{"compound": "α-GeS", "system": "two-dimensional crystal, 1L", "method": "rVV10", "cleaving energy [J/m²]": 0.53}
{"compound": "fcc Pt", "system": "neutral vacancy (VPt), 27-site supercell, all Δμ = 0 relative to the elemental phases", "method": "SevenNet-0 (machine-learned potential)", "ΔEf [eV]": 0.80, "measured": "Pt (Fm-3m): vacancy formation energy = 1.3 eV (approximate value)"}